Simulation summary

At the r2SCAN+rVV10 level, the reaction Si-O + HF → Si-F + H-O of one molecule with one Si-O bond in amorphous La2Si2O7 (at one 1.64 Å bond picked for a low product, with the attacked Si bonded to 4 O, and the leaving O to 1 Si and 2 La at angles of 96° and 108° to the bond, in the product) (remark: a learned potential made the glass; other bonds change too) shows a distance of the departing oxygen atom from the attacked silicon atom of 3.46 Å, a Si–F distance (attacked atom to the molecule's F) of 1.68 Å, a F(molecule)–H(transferred) distance of 3.68 Å and an internuclear distance r from the migrating H to the leaving-group O of 0.98 Å.